Simulation summary

Task: estimate the PBEsol on rescaled r2SCAN geometries result for I trapped at a vacancy of Ir in IrSi (space group Pnma) (remark: not checked against measurements; the lowest interstitial has a host atom off its site, which may take a high barrier to reach; the small cell strains the interstitial, raising its energy).
Answer: base-10 logarithm of the number of vacancies per host atom needed to bind half of the iodine atoms at 100 °C -32.8, base-10 logarithm of the number of vacancies per host atom needed to bind half of the iodine atoms at 400 °C -18.1 and base-10 logarithm of the number of vacancies per host atom needed to bind half of the iodine atoms at 800 °C -11.3

Q: What does r2SCAN give for I trapped at a vacancy of Ti in TiSi2 (space group Cmcm) (remark: not checked against measurements; the lowest interstitial has a host atom off its site, which may take a high barrier to reach; the small cell strains the interstitial, raising its energy)?
A: The base-10 logarithm of the number of vacancies per host atom needed to bind half of the iodine atoms at 100 °C is -43.2, the base-10 logarithm of the number of vacancies per host atom needed to bind half of the iodine atoms at 400 °C is -24.2 and the base-10 logarithm of the number of vacancies per host atom needed to bind half of the iodine atoms at 800 °C is -15.3.

Task: estimate the RPBE on rescaled r2SCAN geometries result for I trapped at a vacancy of Al in OsAl (space group Pm-3m) (remark: not checked against measurements; the lowest interstitial has a host atom off its site, which may take a high barrier to reach; the small cell strains the interstitial, raising its energy; the lone vacancy reconstructs, with one Os atom moved from its own site to a site of Al).
Answer: base-10 logarithm of the number of vacancies per host atom needed to bind half of the iodine atoms at 100 °C -107.0, base-10 logarithm of the number of vacancies per host atom needed to bind half of the iodine atoms at 400 °C -58.6 and base-10 logarithm of the number of vacancies per host atom needed to bind half of the iodine atoms at 800 °C -36.1

Task: estimate the PBEsol on rescaled r2SCAN geometries result for I trapped at a vacancy of N in HfN (space group Fm-3m) (remark: not checked against measurements; the lowest interstitial has a host atom off its site, which may take a high barrier to reach; the small cell strains the interstitial, raising its energy; the small cell strains the trapped impurity, raising its energy).
Answer: base-10 logarithm of the number of vacancies per host atom needed to bind half of the iodine atoms at 100 °C -82.3, base-10 logarithm of the number of vacancies per host atom needed to bind half of the iodine atoms at 400 °C -45.1 and base-10 logarithm of the number of vacancies per host atom needed to bind half of the iodine atoms at 800 °C -27.9